Ni1 Ru4 Si5 (C2/m, #12) / r2SCAN meta-GGA / density of states within about 0.2 eV of the Fermi level: 0.500 states/eV per atom
Ag2 Cd1 Se3 Sn1 Te1 (Cm, #8) / GGA-PBEsol / energy of formation: -0.3 eV/atom
Ag7Cd (Fmmm), on the lattice of Ag7In / r2SCAN meta-GGA / calculated band gap: 0.0 eV
Ag2 Bi2 O4 Se2 Zr1 (I4/mmm, #139), +1.5% biaxial strain parallel to (001) / HSE06 hybrid DFT / calculated smallest direct gap: 1.726 eV / median energy of the optical transitions: 4.984 eV